DFT results

amorphous Al2O3 between W(110) electrodes with 6.2 more O per nm², O atom (bonded to 1 Al at 1.74 Å and 3 W at 2.03 to 2.41 Å; 1.2 Å outside the electrode's outer plane) in a stack | LAK ΔSCF on r²SCAN geometries (remark: atoms' shifts narrowly missed their lab check; one small model of the interface; the stack has a lower, rebuilt form; the shift's zero is unsure by a few tenths of an eV) | O 1s core-level shift with respect to the mean binding energy in a-Al2O3 3–5.5 Å from the metal: -0.75 eV
gaseous ReMe3, name: trimethylrhenium | r²SCAN-D4//ωB97X-D3(BJ) | ionization energy without geometry relaxation: 6.40 eV
monoclinic P21/c HfO2 with 6.25% cation-site Gd doping and 1.56% of O sites vacant for charge compensation, 0% biaxial strain relative to the polar phase's (111) plane, lowest-energy orientation for this phase, one Hf30Gd2O63 SQS cell | r²SCAN+rVV10 (remark: the monoclinic phase is strongly distorted) | effective coordination number of gadolinium: 6.6 | average first-shell bond length of Gd: 2.315 Å | effective coordination number of hafnium: 6.2 | average first-shell bond length of Hf: 2.115 Å | effective coordination number of oxygen: 3.2 | average first-shell bond length of O: 2.125 Å
polar orthorhombic (Pca21) HfO2 with Al on 6.25% of the cation sites and compensating vacancies on 1.56% of the O sites, (111) epitaxial film, biaxial strain of +2%, alloy modelled by one Hf30Al2O63 SQS, spatially uniform switching via a tetragonal structure | r²SCAN+rVV10 (remark: this method missed its lab check; the tetragonal structure is distorted; real films switch at far lower fields) | intrinsic coercive field from the maximum slope of the switching path, forward: 13.1 MV/cm | intrinsic coercive field for backward switching, from the steepest slope of the energy path: 7.6 MV/cm
tetragonal copper dialuminide in I4/mcm, H interstitial (H_i), ground-state site, H source gas: H2 | r²SCAN+rVV10 on rescaled r²SCAN geometries (remark: not checked against measurements) | energy of solution ΔE_sol (ZPE not included): 0.40 eV | zero-point-corrected dissolution energy (zero-point term from r²SCAN): 0.45 eV
a free-standing (110) film of 8 cation layers cut from monoclinic (P21/c) HfO2, with 1 × (O replaced by 2 Cl) on each face per 38 Å² cell | r²SCAN+rVV10 (remark: not checked against measurements) | avg. bond length of surface Cl (bound to 1 cation): 2.36 Å | mean QTAIM charge of surface chlorine bonded to 1 cation: -0.65 e | ⟨M–Cl⟩ bond length of 2-coordinated surface Cl atoms: 2.60 Å | average q_Bader of surface Cl bound to 2 cations: -0.68 e | ⟨M–O⟩ bond length of 3-coordinated surface O atoms: 2.08 Å | average q_Bader of surface O bound to 3 cations: -1.28 e
fluorite-type PtAl2 in Fm-3m, r2SCAN structure | PBEsol + Boltzmann transport with a constant mean free path (remark: the same calculation in r2SCAN missed its lab check) | n_H(295 K) from the magnitude of the mean Hall coefficient: 12.2 ×10²² cm⁻³ | Hall mobility μ_H at 295 K per nanometer of mean free path: 0.624 cm²/Vs
I atom transfer from adsorbed AlF2I to the Al-terminated Al3Ti(110) surface, leaving AlF2* | optB88-vdW//rev-vdW-DF2 (remark: the same calculation in rev-vdW-DF2 missed its lab check) | transition-state energy relative to the adsorbed reactant: 0.28 eV | E_TS relative to the gas-phase reactant: -2.02 eV
amorphous Ga2O3, Ga atom (bonded to 4 O; to 5 O without the defect; 3.52 Å from the defect) at an O vacancy holding one H (charge -1; as H on metal; the missing O was bonded to 3 Ga; nearest metals Ga at 1.5 Å, Ga at 1.7 Å, Ga at 2.2 Å, Ga at 2.9 Å and Ga at 3.4 Å) | DFT-r2SCAN (remark: such values missed their lab check; a learned potential made the glass; metals trap two of the electrons, and in HSE06 such forms are almost never as stable as charge +1; includes a lasting rearrangement of the glass) | C_Q(⁷¹Ga): 17.7 MHz | η (EFG): 0.70
H atom transfer from adsorbed SiH3Br to the Si-terminated Mo3Si(110) surface, leaving SiH2Br* | rev-vdW-DF2 (remark: not checked against measurements) | reaction energy with each species adsorbed separately: 0.22 eV
clean surface of InGaZnO4 in the amorphous phase, Cl atom (bonded to Si; Cl-Si 2.08 Å) of intact adsorbed SiCl4, at a coverage of 0.86/nm² | r²SCAN on r²SCAN+rVV10 geometries (remark: one small patch, and a learned potential made the glass; at best metastable, as a reacted form is lower) | ground-state QTAIM charge of Cl: -0.71 e | Bader atomic charge q(Cl) in the core-hole final state, hole charge counted: 0.04 e | number of electrons gained by the adsorbate on core-hole formation from Bader analysis, which overestimates the charge transfer: 0.15
free pair of neutral cobalt and lutetium atoms, lowest electronic state found, relative to the separated-atom limit | scalar-relativistic LDA (remark: not checked against measurements) | E_int at R = 1.3 Å: 18.93 eV | E_int at R = 1.4 Å: 8.252 eV | E_int at R = 1.5 Å: 2.034 eV | E_int at R = 1.6 Å: -1.469 eV | E_int at R = 1.8 Å: -4.254 eV | E_int at R = 2 Å: -4.596 eV
non-crystalline Ga-Zn oxide of metal composition Ga:Zn = 1:2, O vacancy (charge +1; the missing O was bonded to 1 Ga and 2 Zn; nearest metals Ga at 1.9 Å, Zn at 2.2 Å, Zn at 2.3 Å, Zn at 3.3 Å and Zn at 3.4 Å) | LAK on r²SCAN geometries (remark: not checked against measurements; a learned potential made the glass; this form is never the stable one in HSE06) | rms width of the whole ESR spectrum from In, Ga and H hyperfine coupling: 56.2 mT | standard deviation of the complete electron paramagnetic resonance line shape from hyperfine coupling to all indium, gallium and hydrogen nuclei but the single largest contributor: 1.8 mT | spin participation ratio (as a fraction of a cell of about 160 atoms): 0.049
4H-SiC in P63mc, Ga on Si's site next to O on C's site, 4H polytype, charge -1, C1 symmetry, atom: the defect's O, with 2 Si and 1 Ga as neighbours | DFT-r2SCAN (remark: the structure may be metastable in r2SCAN) | on-site IFC along the stiffest principal axis (rest of the lattice fixed): 34.9 eV/Å² | self-force constant along the middle principal axis with the rest of the lattice frozen: 8.52 eV/Å² | minimum principal value of the onsite force-constant tensor Φ_ii (all other atoms clamped): 5.64 eV/Å²
polar orthorhombic (Pca21) ZrO2 with Al on 12.5% of the cation sites and compensating vacancies on 3.12% of the O sites, stress-free, one quasi-random Zr28Al4O62 cell, uniform polarization reversal with oxygen crossing the cation planes, through Pbcm | r²SCAN+rVV10 (remark: this method missed its lab check; the polar phase is strongly distorted; real films switch at far lower fields) | intrinsic coercive field from the maximum slope of the switching path, forward: 18.7 MV/cm | intrinsic coercive field for backward switching, from the steepest slope of the energy path: 14.1 MV/cm
elementary reaction SiH3Cl* → SiH2Cl* + H* on the Si-terminated (111) surface of C54-phase TiSi2 at a preadsorbed Cl coverage of 10.3 nm⁻², 1.36 nm² of surface per periodic cell | harmonic transition-state theory on r²SCAN+rVV10//rev-vdW-DF2 (remark: the same calculation in rev-vdW-DF2 missed its lab check on clean surfaces' barriers; the layer has a lower arrangement that the search missed; the surface itself rearranges; counts from the reactant's rearranged layer; the top may be too high, as its layer is in a higher form than the reactant's; may include a further rebuilding of the surface) | base-10 logarithm of the reaction probability per incident gas molecule at 300 °C, if not blocked by the layer: -13.4